| Compound | Symmetry | System | Functional | Result |
|---|---|---|---|---|
| tetragonal NbP | I4₁md | +3% biaxial strain in (110), no Poisson relaxation | SevenNet-0 (machine-learned potential) | E(ε) − E(0) 32.31 meV atom⁻¹; mean biaxial stress (tension positive) 9.780 GPa |
| orthorhombic B₆LuMg₂ | Cmmm | - | PET-OMat-S (machine-learned potential) | ΔE_f -0.31 eV/atom |
| orthorhombic FeSSe | Pmn2₁ | - | PBE+rVV10L | lowest q = 0 optical phonon frequency ν_opt (minus sign if imaginary) 159.6 cm⁻¹ |
| θ-NTa | - | +2.4% (0001) biaxial strain | WC+SOC | DOS(E_F) 0.023 states/eV per atom |